| compound | case | functional | remark | result |
|---|---|---|---|---|
| single N-for-O substitution in an amorphous oxide with cation composition In:Ga:Zn = 2:1:2 | at an O site originally bonded to Zn at 1.96 Å, In at 2.10 Å, In at 2.18 Å, In at 2.33 Å | DD-PBE0 | a learned potential made the glass; not checked against measurements, and a related check on crystals missed; one site in one model; may include the glass's own relaxation; includes a lasting rearrangement of the glass | transition level below conduction band (+1/-1) 0.67 eV; transition level above valence band (+1/-1) 2.57 eV |
| interstitial O in a-InGaZnO₄ at a reduced density of 4.75 g/cm³ | at a site where it rests at charge 0 as a peroxide ion, with O bonded to Zn at 1.92 Å, In at 2.20 Å, and O bonded to In at 2.14 Å, In at 2.31 Å | r2SCAN | a learned potential made the glass; not checked against measurements, and a related check on crystals missed; a single hole may be bound too weakly; one site in one model; includes a lasting rearrangement of the glass | transition level below conduction band (0/-1) 0.33 eV; transition level below conduction band (-1/-2) 1.00 eV; transition level above valence band (0/-1) 1.28 eV; transition level above valence band (-1/-2) 0.61 eV |
| F on O's site in amorphous In-Ga-Zn oxide (In:Ga:Zn = 1:2:1) | at an O site originally bonded to Ga at 1.82 Å, Ga at 1.85 Å, Ga at 2.09 Å | HSE06 (relaxed in HSE06) | a learned potential made the glass; not checked against measurements; one site in one model; the ion has left its site, so it's more like an interstitial near a neutral vacancy | transition level below conduction band (+1/-1) -0.18 eV |
| H_i in a-In-Ga-Zn-O (In:Ga:Zn = 1:1:2) | mean over sites | r2SCAN | a learned potential made the glass; not checked against measurements; the RPA puts such levels lower in energy | transition level below conduction band (+1/-1, counting only the hydride at -1) -1.03 eV |
| N_O defect in a-In-Zn-O (In/Zn = 2/1) | at an O site originally bonded to Zn at 1.98 Å, In at 2.12 Å, In at 2.12 Å, In at 2.59 Å | DD-PBE0 | a learned potential made the glass; not checked against measurements, and a related check on crystals missed; a single hole may be bound too weakly; one site in one model | transition level below conduction band (+1/0) 0.75 eV; transition level below conduction band (0/-1) 0.84 eV; transition level above valence band (+1/0) 1.80 eV; transition level above valence band (0/-1) 1.71 eV |
| F on O's site in amorphous In-Ga-Zn oxide (In:Ga:Zn = 3:1:2) | at an O site originally bonded to Ga at 1.85 Å, Zn at 2.02 Å, Zn at 2.05 Å, In at 2.11 Å | HSE06 | a learned potential made the glass; not checked against measurements; one site in one model; the ion has left its site, so it's more like an interstitial near a neutral vacancy; includes a lasting rearrangement of the glass | transition level below conduction band (+1/-1) -0.79 eV |
| single Cl-for-O substitution in an amorphous oxide with cation composition In:Ga:Zn = 3:2:1 | mean over sites | r2SCAN | a learned potential made the glass; not checked against measurements; some of its traps are shallow in r2SCAN, and may ionise in a larger cell | transition level below conduction band (+1/-1) -1.09 eV |
| N on O's site in amorphous In-Ga-Zn oxide (In:Ga:Zn = 5:1:6) | at an O site originally bonded to Ga at 1.82 Å, In at 2.15 Å, In at 2.16 Å | HSE06 | a learned potential made the glass; not checked against measurements, and a related check on crystals missed; a single hole may be bound too weakly; one site in one model; may include the glass's own relaxation | transition level below conduction band (+1/0) 0.10 eV; transition level below conduction band (0/-1) 0.22 eV; transition level above valence band (+1/0) 2.11 eV; transition level above valence band (0/-1) 1.98 eV |
| interstitial O in amorphous In-Ga-Zn oxide (In:Ga:Zn = 3:1:1) | at a site where it rests at charge 0 as a peroxide ion, with O bonded to In at 2.11 Å, In at 2.11 Å, and O bonded to Zn at 2.06 Å, In at 2.15 Å | DD-PBE0 | a learned potential made the glass; not checked against measurements, and a related check on crystals missed; one site in one model | transition level below conduction band (0/-2) 1.14 eV; transition level above valence band (0/-2) 1.86 eV |
| F on O's site in amorphous In-Ga-Zn oxide (In:Ga:Zn = 1:3:2) | at an O site originally bonded to Ga at 1.82 Å, Zn at 1.99 Å, Zn at 2.00 Å, Zn at 2.02 Å | HISS | a learned potential made the glass; not checked against measurements; one site in one model | transition level below conduction band (+1/-1) -0.17 eV |
| single F-for-O substitution in an amorphous oxide with cation composition In:Ga:Zn = 10:1:1 | at an O site originally bonded to Zn at 2.03 Å, In at 2.13 Å, In at 2.16 Å, In at 2.37 Å | DD-PBE0 | a learned potential made the glass; not checked against measurements; one site in one model | transition level below conduction band (+1/-1) -0.37 eV |
| single Cl-for-O substitution in an amorphous oxide with cation composition In:Ga:Zn = 2:1:1 | at an O site originally bonded to Ga at 1.87 Å, Zn at 2.00 Å, In at 2.06 Å, Zn at 2.09 Å | HISS | a learned potential made the glass; not checked against measurements; one site in one model; may include the glass's own relaxation | transition level below conduction band (+1/-1) -0.38 eV |